Calculated properties

crystal  symmetry  case  theory  energy relative to the unstrained structure [meV per atom]  average in-plane stress (σxx + σyy)/2 (tensile > 0) [GPa]
rhombohedral PbSi4C5  No. 160  (0001) plane strained biaxially by -3.6%, remaining dimensions unchanged  DFT-PBE  49.47  -19.97